First-principles data

LDA predicts that K2OsO2BrCl3 [Fmm2] has a heat of formation of -1.46 eV/atom. HSE06 predicts that AgCuIn2SeSTe2 [P1] has a heat of formation of -0.48 eV/atom. RPA@r²SCAN gives fluorite CdF2 [Fm-3m] (remark: doubtful: it includes the strain energy of another functional's geometry) a heat of formation of -2.37 eV/atom. Experiment gives CdF2 (Fm-3m) a formation enthalpy of -698.7 kJ/mol (298 K). LDA gives MgHfIrTl [F-43m] a heat of formation of -0.26 eV/atom. SCAN gives TiPtCu2 [P4/mmm] a heat of formation of -0.41 eV/atom. SCAN predicts that NbPtAl2 [P4/mmm] (remark: doubtful: it includes the strain energy of another functional's geometry) has a heat of formation of -0.80 eV/atom. PBEsol gives Be2CuAlTe4 [I-42m] a heat of formation of -0.30 eV/atom. r²SCAN predicts that Ta2W3CN4 [P-6m2] has a heat of formation of -0.49 eV/atom. PET-OMAD-S (machine-learned potential) predicts that CsHgZn3As3 [Pmm2] has a heat of formation of -0.19 eV/atom. HSE06 predicts that Al3NPSb [P3m1] (remark: doubtful: it includes the strain energy of another functional's geometry) has a heat of formation of -0.29 eV/atom. PBEsol predicts that TaNb2AlB8 [P6/mmm] has a heat of formation of -0.59 eV/atom. r²SCAN gives CdAsP [I212121] a heat of formation of -0.14 eV/atom. r²SCAN predicts that NaAlSnPbO6 [R3] has a heat of formation of -1.94 eV/atom. HSE06 predicts that Ba4Mg2PtAuSn4 [Imm2] has a heat of formation of -0.65 eV/atom. PBEsol gives GaBAsSb [Cc] a heat of formation of 0.07 eV/atom. PBEsol gives Ca2Ru4Ge2AsP [Amm2] a heat of formation of -0.69 eV/atom. PBEsol gives MoCu2Ni [P4/mmm] a heat of formation of 0.39 eV/atom. rev-vdW-DF2 gives Hf2MoAg [P4/mmm] a heat of formation of -0.13 eV/atom. BEEF-vdW gives ZrNbGe2Sb2 [P4mm] a heat of formation of -0.42 eV/atom. PBEsol predicts that Pt2Ge3SeTe4 [Imm2] has a heat of formation of -0.11 eV/atom. LDA gives ZrW2Mo2C5 [P3m1] (remark: doubtful: it includes the strain energy of another functional's geometry) a heat of formation of -0.17 eV/atom. LDA gives Sr2TlTaO6 [Fm-3m] (remark: doubtful: it includes the strain energy of another functional's geometry) a heat of formation of -2.73 eV/atom. r²SCAN+D3(BJ) predicts that Ga4AlP5 [Imm2] has a heat of formation of -0.56 eV/atom. PET-OMat-S (machine-learned potential) predicts that Sr4Ag [Pm-3m] has a heat of formation of -0.09 eV/atom. rev-vdW-DF2 predicts that Sc6Al2CN [Fm-3m] (remark: doubtful: it includes the strain energy of another functional's geometry) has a heat of formation of -0.92 eV/atom. PBEsol predicts that Sc6Ru2LiAg3 [I4mm] has a heat of formation of -0.37 eV/atom. PET-MAD-S 1.6 (machine-learned potential) gives PbGe3 [R3m] a heat of formation of 0.18 eV/atom. PBEsol predicts that Ge5S2Se3 [I4/mmm] has a heat of formation of -0.25 eV/atom. HSE06 gives TaMo2C [P63/mmc] a heat of formation of -0.05 eV/atom. MS-B86bl gives ZrTi3Sb2P2 [P3m1] a heat of formation of -0.99 eV/atom. LDA predicts that MgYInCu [F-43m] has a heat of formation of -0.31 eV/atom. PBEsol gives RbNaS [P4/nmm] a heat of formation of -1.09 eV/atom.